Calculated properties

transition-state theory on HSE06-D3(BJ)//r2SCAN+rVV10 predicts that the reaction Ge-O-H* + SiCl4 → Ge-O-SiCl3* + HCl (next cycle's ligand exchange; following O-H* + GeCl4 → O-GeCl3* + HCl and then O-GeCl3* + H2O → O-GeCl2(OH)* + HCl and then O-GeCl2(OH)* + H2O → O-GeCl(OH)2* + HCl and then O-GeCl(OH)2* + H2O → O-Ge(OH)3* + HCl; the grafted Ge is bonded to one O of the surface) on α-cristobalite SiO2(101) with 4.9 single silanols per nm² (1.63 nm² cell) (remark: r2SCAN+rVV10 missed its lab check on barriers; a lower path may exist) has a base-10 logarithm of the forward reaction rate (s⁻¹ per vacant site) for the gaseous reactant at 1 Torr and 100 °C of -3.7, a base-10 logarithm of the forward reaction rate (s⁻¹ per vacant site) for the gaseous reactant at 1 Torr and 200 °C of -2.7, a base-10 logarithm of the forward reaction rate (s⁻¹ per vacant site) for the gaseous reactant at 1 Torr and 300 °C of -2.0, a base-10 logarithm of the forward reaction rate (s⁻¹ per vacant site) for the gaseous reactant at 1 Torr and 400 °C of -1.4, a common logarithm of the rate coefficient in s⁻¹ for reaction from the adsorbed state at T = 100 °C of 1.3 and a common logarithm of the rate coefficient in s⁻¹ for reaction from the adsorbed state at T = 200 °C of 3.5.
transition-state theory on HSE06-D3(BJ)//r2SCAN+rVV10 gives the etch step (*Ge)Ge(OH)3 + HCl(g) → *GeH + GeCl(OH)3(g) (HCl breaking the last Ge-Ge back bond) on H-Ge(111) surface with each top Ge atom singly terminated (computational cell spanning 1.25 nm² in the surface plane) (remark: r2SCAN+rVV10 missed its lab check on barriers) a base-10 logarithm of the reaction rate in s⁻¹ per unoccupied site, starting from the gaseous reactant at 1 Torr and 25 °C of -18.6, a base-10 logarithm of the reaction rate in s⁻¹ per unoccupied site, starting from the gaseous reactant at 1 Torr and 250 °C of -10.0, a base-10 logarithm of the reaction rate in s⁻¹ per unoccupied site, starting from the gaseous reactant at 1 Torr and 600 °C of -5.3, a common logarithm of the rate coefficient in s⁻¹ for crossing the barrier from the adsorbed state at 25 °C of -15.2, a common logarithm of the rate coefficient in s⁻¹ for crossing the barrier from the adsorbed state at 250 °C of -3.6 and a common logarithm of the rate coefficient in s⁻¹ for crossing the barrier from the adsorbed state at 600 °C of 2.6.
transition-state theory on rev-vdW-DF2//r2SCAN+rVV10 predicts that the reaction N-H* + SnCl4 → N-SnCl3* + HCl (first ligand exchange) on β-Si3N4(0001) slab with 6.0 NH2 and 6.0 NH surface sites per nm² (calculated in a cell of 1.50 square nanometers) (remark: r2SCAN+rVV10 missed its lab check on barriers) has a base-10 logarithm of the forward reaction rate (s⁻¹ per vacant site) for the gaseous reactant at 1 Torr and 200 °C of -2.2, a base-10 logarithm of the forward reaction rate (s⁻¹ per vacant site) for the gaseous reactant at 1 Torr and 300 °C of -1.8, a base-10 logarithm of the forward reaction rate (s⁻¹ per vacant site) for the gaseous reactant at 1 Torr and 400 °C of -1.5, a common logarithm of the rate coefficient in s⁻¹ for reaction from the adsorbed state at T = 100 °C of -4.0, a common logarithm of the rate coefficient in s⁻¹ for reaction from the adsorbed state at T = 200 °C of -0.6 and a common logarithm of the rate coefficient in s⁻¹ for reaction from the adsorbed state at T = 300 °C of 1.6.